| Formula | Case | Functional | Remark | ¹¹⁵In NQCC (C_Q) [MHz] | EFG asymmetry parameter η |
|---|---|---|---|---|---|
| amorphous InGaZnO4 (a-InGaZnO4) | In atom (with a share of the trapped electrons; neighbours O at 2.10, 2.17, 2.31 and 2.33 Å; nearest metal Zn at 2.57 Å; 1.66 Å from the defect) at an O vacancy (charge 0; the missing O was bonded to 3 In and 1 Zn; nearest metals In at 1.7 Å, Zn at 1.7 Å, In at 2.3 Å, In at 2.6 Å and Ga at 3.6 Å) | LAK on r²SCAN geometries | such values missed their lab check, which had only other elements; a learned potential made the glass | -305 | 0.49 |